DFT results

1. alacranite (As8S9), silicon dopant on an arsenic site: the study of a defect (r2SCAN+rVV10, along one configuration coordinate) width of the defect's emission band at half its height, at 300 K 0.40 eV, defect's Huang-Rhys factor 15.3
2. Y3CuGe3 (20-1) surface (C2/m): the study of adsorption in HSE06 (starting from r2SCAN's structures) adsorption energy of O by HSE06 -1.707 eV
3. In2SnSe4 (Cc): the study of doping limits (r2SCAN+rVV10, against HSE06's band edges) p-type doping limit above the valence-band top 0.45 eV
4. MgIn16Ge7Te32 (I-4): HSEsol volume 35.1 Å³ per atom
5. K3As2Te4 (011) surface (P2_1/c): r²SCAN ionization potential 3.85 eV
6. AgZn3InS5 (01-1) surface (P1): r2SCAN+rVV10 surface energy 0.59 J/m²
7. chalcopyrite LiGaTe2: the study of doping limits (r2SCAN, against HSE06's band edges) n-type doping limit below the conduction-band bottom 0.85 eV, p-type doping limit above the valence-band top 0.19 eV, higher doping limit 0.85 eV
8. Zr4NbC5 (I4/mmm): r²SCAN surface energy of the lowest termination of the easiest face at the C-rich limit 1.57 J/m², work function of the lowest termination of the easiest face at the C-rich limit 3.69 eV
9. Sc3Se4 (C2/m): r2SCAN, Reuss's bound at 300 K Reuss bulk modulus at 300 K by r2SCAN 54.7 GPa
10. AgIn5Te8 (P-42m): r²SCAN electronic permittivity by r2SCAN 9.37
11. Co2Ni3 (I4/mmm), (103) surface: r²SCAN surface energy 2.46 J/m²
12. Ba2Ca2(PO4)2(SeO3) (P2_1/c), site: Ba2: r2SCAN+U ΔSCF, scaled to measurement (remark: in a strongly distorted host) estimated energy of Ce³⁺'s lowest 4f-5d absorption 3.89 eV
13. Cu2Al2SeS3 (C2): r²SCAN (remark: no self-trapped carrier was found) hole self-trapping energy 0.00 eV
14. Pd4S (P-42_1c): RPBE adsorption energy of H by RPBE -0.38 eV
15. NbZn5 (P4/mmm): r²SCAN net moment 0.00 μB per atom
16. MgPdF6 (R-3): HSE06 calculated band gap 4.27 eV
17. Li4Sn3Se8 (0001) surface (R-3m): r²SCAN ionization potential 4.61 eV
18. Zn2Sc2O5 (R3m): r²SCAN shear modulus 56 GPa, Young's modulus 150 GPa
19. CsGdSiS4 (P2_12_12_1): r2SCAN+U ΔSCF, scaled to measurement estimated energy of Ce³⁺'s lowest 4f-5d absorption 2.93 eV
20. ZrPdSi (Pnma): r²SCAN net moment 0.00 μB per atom
21. BaTa2O6 (Pbam): HSE06 calculated least direct gap 5.11 eV, density 7.92 g/cm³, energy above competing phases 7 meV/atom [measured: BaTa2O6 (hexagonal, P6/mmm): density = 7.65 g/cm³ (experimental density); BaTa2O6 (tetragonal, P4/mbm): band gap = 3.8 eV]
22. K2TeS3 (P21/c), (010) surface: r²SCAN surface energy 0.16 J/m²
23. Bi2SeS2 (Pnma): r2SCAN+rVV10 calculated band gap 1.32 eV
24. LaMg3Ru (P21/m): r²SCAN volume 23.2 Å³ per atom
25. PbLaCuS3 (Pnma): r2SCAN+rVV10 shear modulus 35 GPa, Young's modulus 89 GPa
26. Y2Co2Zn (Immm): r²SCAN net moment 0.42 μB per atom
27. full-Heusler Co2FeGa: r²SCAN density 8.88 g/cm³, energy above competing phases -14 meV/atom, cohesive energy 4.48 eV/atom, states at Fermi level 0.34 per eV per atom
28. MgZr2Ga2 (P4/mbm): r²SCAN bulk modulus 105 GPa
29. orthorhombic Li2NiO2: r²SCAN bulk modulus 109 GPa
30. ZrCu2Zn9 (I41/amd): r²SCAN energy of formation -0.18 eV per atom
31. L12 FePd3 (Pm-3m): r²SCAN density 10.83 g/cm³, energy above competing phases 2 meV/atom, cohesive energy 4.40 eV/atom, states at Fermi level 0.46 per eV per atom
32. PbGe3Se4 (R3m): r2SCAN+rVV10 net moment 0.00 μB per atom